DFT results

Task: estimate the LDA+U result for Gd3ScO (space group Pm-3m) (remark: not the ground state).
Answer: cell volume per atom 22.0 A^3/atom

Q: What does MACE-MPA-0 (machine-learned potential) give for MgTi2Zn (space group P4mm) (remark: doubtful: it relaxed to a cell whose proportions differ from the given one's by over 8%)?
A: The cell volume per atom is 17.6 A^3/atom.

Task: estimate the r²SCAN+D4 result for zinc-blende BeS (space group F-43m).
Answer: cell volume per atom 14.3 A^3/atom

Q: What does DFT (r2SCAN) give for Al2NP (space group P3m1) (at 7.5 GPa)?
A: The cell volume per atom is 14.1 A^3/atom.